DFT results

P-3m1 MgI2(0001) on R-3m GaGeTe(0001) was studied in r²SCAN+rVV10 with HSE06 band edges, where its valence offset (film less substrate) equals -2.18 eV and its conduction offset (film less substrate) equals 1.15 eV. an I4<sub>1</sub>/a SrMoO<sub>4</sub>(001)/Pnma MoO<sub>3</sub>(100) heterostructure was studied in r²SCAN+rVV10 with HSE06 band edges, where its valence offset (film less substrate) equals 1.66 eV and its conduction offset (film less substrate) equals 3.63 eV. Within r²SCAN+rVV10 with HSE06 band edges, a P4/mbm KAlF<sub>4</sub>(001)/Cmcm NaAlF<sub>4</sub>(010) heterostructure is found to have a valence offset (film less substrate) of 0.268 eV and a conduction offset (film less substrate) of 0.674 eV. Within r²SCAN+rVV10 with HSE06 band edges, a P4<sub>2</sub>/mnm MgF<sub>2</sub>(100)/Cmcm CaPtO<sub>3</sub>(010) heterostructure is found to have a valence offset (film less substrate) of -2.47 eV and a conduction offset (film less substrate) of 4.05 eV. Within r²SCAN+rVV10 with HSE06 band edges, Pm-3m RbCaF3(100) on P3121 B2O3(01-11) is found to have a valence offset (film less substrate) of -0.368 eV and a conduction offset (film less substrate) of -0.165 eV. a R-3c Al<sub>2</sub>O<sub>3</sub>(0001)/R-3 ZnPtF<sub>6</sub>(01-12) heterostructure was studied in r²SCAN+rVV10 with HSE06 band edges, where its valence offset (film less substrate) equals 1.12 eV and its conduction offset (film less substrate) equals 5.05 eV. Fm-3m CaF2(110) on Pnma K2SO4(001) was studied in r²SCAN+rVV10 with HSE06 band edges, where its valence offset (film less substrate) equals -1.98 eV and its conduction offset (film less substrate) equals -0.0669 eV. Fm-3m MgO(100) on F-43m ZnTe(110) was studied in r²SCAN+rVV10 with HSE06 band edges, where its valence offset (film less substrate) equals -1.14 eV and its conduction offset (film less substrate) equals 3.52 eV. Within r²SCAN+rVV10 with HSE06 band edges, a P-3m1 MgO<sub>2</sub>H<sub>2</sub>(0001)/F-43m CdS(111)A heterostructure is found to have a valence offset (film less substrate) of -1.48 eV and a conduction offset (film less substrate) of 2.96 eV. Within r²SCAN+rVV10 with HSE06 band edges, Fm-3m NaCl(100) on C2/m As2Te3(100) is found to have a valence offset (film less substrate) of -2.69 eV and a conduction offset (film less substrate) of 3.33 eV. a P4/nmm PbClF(001)/Pm-3m BaSnO<sub>3</sub>(100) heterostructure was studied in r²SCAN+rVV10 with HSE06 band edges, where its valence offset (film less substrate) equals -1.56 eV and its conduction offset (film less substrate) equals 0.143 eV. Within r²SCAN+rVV10 with HSE06 band edges, a P6<sub>3</sub>/mmc MoTe<sub>2</sub>(0001)/Fd-3m Si(111) heterostructure is found to have a valence offset (film less substrate) of -0.0690 eV and a conduction offset (film less substrate) of 0.0238 eV. Within r²SCAN+rVV10 with HSE06 band edges, I41/amd TiO2(112) on Cmcm La3TaO7(100) is found to have a valence offset (film less substrate) of -2.82 eV and a conduction offset (film less substrate) of -4.15 eV. a Fm-3m MgO(100)/I4/mmm BaO<sub>2</sub>(001) heterostructure was studied in r²SCAN+rVV10 with HSE06 band edges, where its valence offset (film less substrate) equals -0.601 eV and its conduction offset (film less substrate) equals 2.24 eV. F-43m ZnS(110) on P-4m2 Ga2AsP(100) [zincblende (110)] was studied in r²SCAN+rVV10 with HSE06 band edges, where its valence offset (film less substrate) equals -1.37 eV and its conduction offset (film less substrate) equals 0.270 eV. a Fm-3m Li<sub>2</sub>Se(110)/Pmc2<sub>1</sub> AlInN<sub>2</sub>(100) [wurtzite (11-20)] heterostructure was studied in r²SCAN+rVV10 with HSE06 band edges, where its valence offset (film less substrate) equals 0.144 eV and its conduction offset (film less substrate) equals 1.31 eV. Within r²SCAN+rVV10 with HSE06 band edges, a P4/nmm SnO(001)/P-1 HfZrO<sub>4</sub>(001) [baddeleyite (001)] heterostructure is found to have a valence offset (film less substrate) of 3.12 eV and a conduction offset (film less substrate) of -2.00 eV. Within r²SCAN+rVV10 with HSE06 band edges, a Fm-3m NaF(100)/P6<sub>3</sub>mc CdSe(11-20) heterostructure is found to have a valence offset (film less substrate) of -3.26 eV and a conduction offset (film less substrate) of 4.11 eV. Within r²SCAN+rVV10 with HSE06 band edges, a R-3m NaHoS<sub>2</sub>(0001)/F-43m GaAs(111)A heterostructure, coincidence cell 3 (remark: 4f levels left out) is found to have a valence offset (film less substrate) of -2.12 eV and a conduction offset (film less substrate) of -0.316 eV. a P-3m1 CaMg<sub>2</sub>Bi<sub>2</sub>(0001)/P2<sub>1</sub>3 ZrOS(100) heterostructure was studied in r²SCAN+rVV10 with HSE06 band edges, where its valence offset (film less substrate) equals 3.07 eV and its conduction offset (film less substrate) equals 0.159 eV. Within r²SCAN+rVV10 with HSE06 band edges, a F-43m ZnSe(110)/Pca2<sub>1</sub> HfO<sub>2</sub>(110) heterostructure is found to have a valence offset (film less substrate) of 2.27 eV and a conduction offset (film less substrate) of -1.43 eV. a P6<sub>3</sub>mc ZnO(10-10)/P3<sub>2</sub>21 SiO<sub>2</sub>(10-10) heterostructure was studied in r²SCAN+rVV10 with HSE06 band edges, where its valence offset (film less substrate) equals 1.45 eV and its conduction offset (film less substrate) equals -3.89 eV. a Fm-3m NaF(100)/Fm-3m Li<sub>2</sub>Te(110) heterostructure, coincidence cell 4 was studied in r²SCAN+rVV10 with HSE06 band edges, where its valence offset (film less substrate) equals -5.15 eV and its conduction offset (film less substrate) equals 0.763 eV. a P6<sub>3</sub>mc AlN(10-10)/R-3c Ga<sub>2</sub>O<sub>3</sub>(10-11) heterostructure, coincidence cell 2 was studied in r²SCAN+rVV10 with HSE06 band edges, where its valence offset (film less substrate) equals 1.34 eV and its conduction offset (film less substrate) equals 2.34 eV. As measured, the interface of AlN with Ga2O3 has a valence band offset of 0.09 eV (AlN's edge is the higher, AlN by plasma-enhanced ALD, XPS Kraut method) and a conduction band offset of 1.39 eV (AlN's edge is the higher, AlN by plasma-enhanced ALD, XPS Kraut method). a F-43m AlSb(110)/Pnnm In<sub>4</sub>Te<sub>3</sub>(010) heterostructure was studied in r²SCAN+rVV10 with HSE06 band edges, where its valence offset (film less substrate) equals -0.451 eV and its conduction offset (film less substrate) equals 0.637 eV. a Fd-3m C(110)/F-43m ScNiBi(110) heterostructure was studied in r²SCAN+rVV10 with HSE06 band edges, where its valence offset (film less substrate) equals -1.13 eV and its conduction offset (film less substrate) equals 3.97 eV. Within r²SCAN+rVV10 with HSE06 band edges, a Fm-3m PbSe(100)/P4<sub>2</sub>/mnm CoF<sub>2</sub>(100) heterostructure is found to have a valence offset (film less substrate) of 3.08 eV and a conduction offset (film less substrate) of -1.58 eV. P4/nmm SrTiN2(001) on Fm-3m LiF(100) was studied in r²SCAN+rVV10 with HSE06 band edges, where its valence offset (film less substrate) equals 5.41 eV and its conduction offset (film less substrate) equals -4.52 eV. Within r²SCAN+rVV10 with HSE06 band edges, an I-42d CuBS<sub>2</sub>(103)/P6<sub>3</sub>/mmc BN(0001) heterostructure is found to have a valence offset (film less substrate) of 0.914 eV and a conduction offset (film less substrate) of -1.87 eV. a P4<sub>2</sub>/nmc ZrO<sub>2</sub>(100)/Ama2 Sr<sub>2</sub>SnS<sub>4</sub>(100) heterostructure was studied in r²SCAN+rVV10 with HSE06 band edges, where its valence offset (film less substrate) equals -0.861 eV and its conduction offset (film less substrate) equals 1.25 eV. a P-3m1 HfSe<sub>2</sub>(0001)/P6<sub>3</sub>mc ZnS(0001)A heterostructure was studied in r²SCAN+rVV10 with HSE06 band edges, where its valence offset (film less substrate) equals 0.858 eV and its conduction offset (film less substrate) equals -1.58 eV. Fm-3m NaCl(100) on F-43m CdS(100) was studied in r²SCAN+rVV10 with HSE06 band edges, where its valence offset (film less substrate) equals -1.76 eV and its conduction offset (film less substrate) equals 2.81 eV.